Computed values

HSE06 gives RaAg2SnTe4 (space group I222) a theoretical bandgap of 0.24 eV.

r²SCAN gives V2O5 (space group I41) a theoretical bandgap of 2.83 eV. In the lab, V2O5 (Pmmn) shows a band gap of 2.3 eV.

r2SCAN+rVV10 gives Rb4SrAs2 (space group Pnma) a theoretical bandgap of 0.30 eV.

GGA-PBE predicts that Ti3GaB2 (space group P2/m) has a theoretical bandgap of 0.00 eV.

HSE06 predicts that AgSnSbTe3 (space group Imm2) has a theoretical bandgap of 0.00 eV.

DD-r2SCANH with spin-orbit coupling predicts that double perovskite Sr2InNbO6 (space group P21/c) has a theoretical bandgap of 6.30 eV.

r²SCAN predicts that ScPd2CuAu6 (space group Cmmm) has a theoretical bandgap of 0.00 eV.

HSE06 predicts that tetragonal BaC2 (space group I4/mmm) has a theoretical bandgap of 2.82 eV.

GW (G0W0@r2SCAN) predicts that cubic CsSnBr3 (space group Pm-3m) (start: r²SCAN) has a theoretical bandgap of 1.16 eV.

HSE06 gives Li2TlSbF6 (space group R3) a theoretical bandgap of 5.04 eV.

r2SCAN+rVV10 gives InZrSe3 (space group P-3m1) a theoretical bandgap of 0.64 eV.

HSE06 gives ThCl4 (space group I41/a) a theoretical bandgap of 5.39 eV.

DD-r2SCANH with spin-orbit coupling gives BaMgSiO4 (space group P63) a theoretical bandgap of 7.82 eV.

r2SCAN+U predicts that FeO(OH) (space group Pca21) has a theoretical bandgap of 2.56 eV.

r²SCAN gives LaPtH6 (space group R-3m) a theoretical bandgap of 0.00 eV.

r2SCAN+rVV10 predicts that LaScS3 (space group Pnma) has a theoretical bandgap of 2.04 eV.

HSE06 predicts that Ag2SrSiSe4 (space group I-42m) has a theoretical bandgap of 0.94 eV.

HSE06 predicts that LiMgAlF6 (space group P321) has a theoretical bandgap of 10.38 eV.

GGA-PBE predicts that CrNbF6 (space group I4/mmm) has a theoretical bandgap of 0.33 eV.

HSE06 predicts that Ca6Y7Sb3O24 (space group P-1) has a theoretical bandgap of 5.17 eV.

r2SCANh gives Li3AsSe4 (space group I-42m) a theoretical bandgap of 2.40 eV.

DD-r2SCANH with spin-orbit coupling gives Sr2CaF6 (space group P-3m1) a theoretical bandgap of 12.26 eV.

r2SCAN+rVV10 gives B1 KH a theoretical bandgap of 3.82 eV.

HSE06 gives cubic Rb3Bi a theoretical bandgap of 0.55 eV.

GGA-PBE predicts that Ce3B14 (space group Cmmm) has a theoretical bandgap of 0.00 eV.

HSE06 predicts that Ac2ZnTiO6 (space group Fm-3m) has a theoretical bandgap of 4.66 eV.

HSE06 predicts that LiTmO2 (space group I41/amd) (remark: 4f levels left out) has a theoretical bandgap of 6.18 eV.

DD-r2SCANH with spin-orbit coupling predicts that BaAgSF (space group P4/nmm) has a theoretical bandgap of 3.26 eV.

r2SCAN+U predicts that CaCoTc2O6 (space group Pmc21) has a theoretical bandgap of 1.35 eV.

r²SCAN gives ordered In0.5Al0.5Sb (space group I-42d) a theoretical bandgap of 1.02 eV.

HSEsol predicts that Li4GeSe4 (space group I-42m) has a theoretical bandgap of 3.17 eV.

GGA-PBE gives Li3Ga (space group Fm-3m) a theoretical bandgap of 0.00 eV.